Calculations on PdCu5Au2 [I4/mmm] with r2SCAN yield a DOS at the Fermi level of 0.26 per eV per atom.

With r2SCAN, we obtain for ErMn2Ge2 [I4/mmm] a DOS at the Fermi level of 0.51 per eV per atom.

With r2SCAN, we obtain for Ti4NiGe3 [I4/mcm] a DOS at the Fermi level of 0.66 per eV per atom.

With r2SCAN, we obtain for HfTi3C2S2 [P3m1] a DOS at the Fermi level of 0.20 per eV per atom.

Calculations on BiScS2 [R-3m] with r2SCAN yield a DOS at the Fermi level of 0.14 per eV per atom.

Calculations on Zr2PdPtGa2 [P-6m2] with r2SCAN yield a DOS at the Fermi level of 0.38 per eV per atom.

With r2SCAN, we obtain for Fe2Ni6Ge [C2/m] a DOS at the Fermi level of 0.73 per eV per atom.

With r2SCAN, we obtain for NiRh5S8 [F-43m] a DOS at the Fermi level of 0.66 per eV per atom.

With r2SCAN, we obtain for Y2CuAg3 [P4mm] a DOS at the Fermi level of 0.38 per eV per atom.

Calculations on Zr4Si3Sb5 [P-4m2] with r2SCAN yield a DOS at the Fermi level of 0.29 per eV per atom.

Calculations on Ta2GeB [P63/mmc] with r2SCAN yield a DOS at the Fermi level of 0.43 per eV per atom.

Calculations on BiTh2N2 [I4/mmm] with r2SCAN yield a DOS at the Fermi level of 0.16 per eV per atom.